DFT results

YCoHfN3 (space group Pmmn) was studied in r²SCAN (remark: the magnetic order is undecided), where its maximum local moment m_max equals 0.97 Bohr magnetons, its magnetization equals 0.18 T, its unsigned degree of spin polarisation at E_F equals 74 % and its magnetic energy difference ΔE = E_other − E_FM (lowest-energy other order) equals 0.0 meV per magnetic atom.